First-principles data

Compound, Space group, Functional, Remark, CBM effective mass [m₀]
AlInSc2N4, Cmmm, DFT (r2SCAN), doubtful, 0.34
In4Se5S, Cm, HSE06+D3(BJ), -, 0.29
BiBaK, F-43m, AM05, -, 0.19
MgCaS2, Cmcm, LMBJ, -, 0.69
TaGaBaO5, C2/c, DFT-LDA, -, 0.65
SnScIO6, P312, mBJ, -, 1.03
SnMnF6, Fm-3m, r2SCAN+SOC, not the ground state, 0.54
ScZnAlO4, R3m, TASK, -, 0.49